r2SCAN-D4//ωB97X-D3(BJ) gives the gas-phase dissociation NHiPr → iPr + NH (parent molecule: isopropylaminyl radical) (remark: not checked against measurements) a bond dissociation energy at 0 K of 3.15 eV.
PBE0-D3(BJ)//ωB97X-D3(BJ) gives the gas-phase dissociation BMe2(CH2tBu) → BMe(CH2tBu) + CH3 (remark: not checked against measurements) a bond dissociation energy at 0 K of 4.16 eV.
CCSD(T)//ωB97X-D3(BJ) gives the gas-phase dissociation AlH3(thf) → AlH2(thf) + H (thf: tetrahydrofuran) (remark: not checked against measurements) a bond dissociation energy at 0 K of 3.72 eV.
B2GP-PLYP-D3(BJ)//ωB97X-D3(BJ) predicts that the dissociation of GeH(NH2) into Ge(NH2) and H in the gas phase (remark: not checked against measurements) has a bond dissociation energy at 0 K of 2.85 eV.
r2SCAN-D4//ωB97X-D3(BJ) gives the dissociation of TaH2Cl3 into TaH2Cl2 and Cl in the gas phase (remark: not checked against measurements) a bond dissociation energy at 0 K of 4.34 eV.
ωB97M-V//ωB97X-D3(BJ) predicts that the gas-phase dissociation InMe2(vinyl) → InMe2 + C2H3 (remark: not checked against measurements) has a bond dissociation energy at 0 K of 3.10 eV.
CCSD(T)//ωB97X-D3(BJ) predicts that the gas-phase dissociation BMe(OMe)2 → BMe(OMe) + OCH3 (remark: not checked against measurements) has a bond dissociation energy at 0 K of 5.79 eV.
B2GP-PLYP-D3(BJ)//ωB97X-D3(BJ) gives the gas-phase dissociation WF5(OiPr) → WF4(OiPr) + F (remark: not checked against measurements) a bond dissociation energy at 0 K of 5.04 eV.
PBE0-D3(BJ)//ωB97X-D3(BJ) gives the gas-phase dissociation TMCTS → C3H13O4Si4 (SMILES C[SiH]1O[SiH]O[SiH](C)O[SiH](C)O1) + CH3 (parent molecule: 2,4,6,8-tetramethylcyclotetrasiloxane) (remark: not checked against measurements) a bond dissociation energy at 0 K of 3.91 eV.
r2SCAN-D4//ωB97X-D3(BJ) gives the gas-phase dissociation Ni(CO)3(py) → Ni(CO)3 + pyridine (py: pyridine) (remark: not checked against measurements) a bond dissociation energy at 0 K of 0.96 eV.
PBE0-D3(BJ)//ωB97X-D3(BJ) predicts that the dissociation of HfF3Cl into HfF2Cl and F in the gas phase (remark: not checked against measurements) has a bond dissociation energy at 0 K of 6.75 eV.
PBE0-D3(BJ)//ωB97X-D3(BJ) predicts that the gas-phase dissociation Ir(Me-amd)2 → Ir(Me-amd) + Me-amd (Me-amd: N,N'-dimethylacetamidinato) (remark: not checked against measurements) has a bond dissociation energy at 0 K of 5.03 eV.
ωB97M-V//ωB97X-D3(BJ) predicts that the gas-phase dissociation ReO3Me → ReO3 + CH3 (remark: not checked against measurements) has a bond dissociation energy at 0 K of 3.45 eV.
r2SCAN-D4//ωB97X-D3(BJ) predicts that the gas-phase dissociation GaMe(NMe3) → Ga(NMe3) + CH3 (remark: not checked against measurements) has a bond dissociation energy at 0 K of 2.42 eV.
B2GP-PLYP-D3(BJ)//ωB97X-D3(BJ) predicts that the loss of CO from Ir(CO)(PH3) to give Ir(PH3) in the gas phase (remark: not checked against measurements) has a bond dissociation energy at 0 K of 2.50 eV.
PBE0-D3(BJ)//ωB97X-D3(BJ) gives the gas-phase dissociation GeF(NH2)2 → GeF(NH2) + NH2 (remark: not checked against measurements) a bond dissociation energy at 0 K of 1.41 eV.
PBE0-D3(BJ)//ωB97X-D3(BJ) predicts that the gas-phase dissociation Nb(NtBu)F2 → Nb(NtBu)F + F (remark: not checked against measurements) has a bond dissociation energy at 0 K of 6.28 eV.
PBE0-D3(BJ)//ωB97X-D3(BJ) predicts that the dissociation of SiHBr2I into SiHBr2 and I in the gas phase (remark: not checked against measurements) has a bond dissociation energy at 0 K of 3.03 eV.
PBE0-D3(BJ)//ωB97X-D3(BJ) gives the loss of OH from H2SO4 to give SO2(OH) in the gas phase (parent molecule: sulfuric acid) (remark: not checked against measurements) a bond dissociation energy at 0 K of 3.74 eV.
ωB97M-V//ωB97X-D3(BJ) predicts that the gas-phase dissociation PdCpF → PdCp + F (remark: not checked against measurements; a ground state's spin is unsure; a structure keeps a stray imaginary mode) has a bond dissociation energy at 0 K of 3.58 eV.
B2GP-PLYP-D3(BJ)//ωB97X-D3(BJ) gives the dissociation of ReCl2 into ReCl and Cl in the gas phase (remark: not checked against measurements; includes a large, rough spin-orbit shift; a ground state's spin is unsure) a bond dissociation energy at 0 K of 4.39 eV.
PBE0-D3(BJ)//ωB97X-D3(BJ) predicts that the dissociation of BH2(OH2) into BH(OH2) and H in the gas phase (remark: not checked against measurements; a structure keeps a stray imaginary mode; the neutral has a lower form) has a bond dissociation energy at 0 K of 3.90 eV.
CCSD(T)//ωB97X-D3(BJ) gives the dissociation of ScOBr into ScO and Br in the gas phase (remark: not checked against measurements; some of this molecule's thresholds have a large triples correction) a bond dissociation energy at 0 K of 4.14 eV.
CCSD(T)//ωB97X-D3(BJ) predicts that the dissociation of InBr2 into InBr and Br in the gas phase (remark: not checked against measurements) has a bond dissociation energy at 0 K of 1.35 eV.
B2GP-PLYP-D3(BJ)//ωB97X-D3(BJ) predicts that the gas-phase dissociation MoO2(OiPr) → MoO(OiPr) + O (remark: not checked against measurements) has a bond dissociation energy at 0 K of 6.59 eV.
CCSD(T)//ωB97X-D3(BJ) gives the dissociation of MoH2F3 into MoH2F2 and F in the gas phase (remark: not checked against measurements; a ground state's spin is unsure) a bond dissociation energy at 0 K of 4.38 eV.
CCSD(T)//ωB97X-D3(BJ) predicts that the gas-phase dissociation CoF2(NH2) → CoF2 + NH2 (remark: not checked against measurements) has a bond dissociation energy at 0 K of 1.72 eV.
ωB97M-V//ωB97X-D3(BJ) gives the dissociation of gaseous Ru(N2) into Ru and N2 (remark: not checked against measurements; an atom's spin-orbit lowering may be too small) a bond dissociation energy at 0 K of 0.58 eV.
r2SCAN-D4//ωB97X-D3(BJ) gives the loss of NH2 from As(NH2)2 to give As(NH2) in the gas phase (remark: not checked against measurements; a ground state's spin is unsure) a bond dissociation energy at 0 K of 2.71 eV.
PBE0-D3(BJ)//ωB97X-D3(BJ) gives the dissociation of WF2 into WF and F in the gas phase (remark: not checked against measurements; a ground state's spin is unsure) a bond dissociation energy at 0 K of 6.02 eV.
B2GP-PLYP-D3(BJ)//ωB97X-D3(BJ) gives the dissociation of IrH2Cl2 into IrHCl2 and H in the gas phase (remark: not checked against measurements) a bond dissociation energy at 0 K of 2.72 eV.
PBE0-D3(BJ)//ωB97X-D3(BJ) gives the gas-phase dissociation HCOOMe → CH2OCHO + H (parent molecule: methyl formate) (remark: not checked against measurements) a bond dissociation energy at 0 K of 4.04 eV.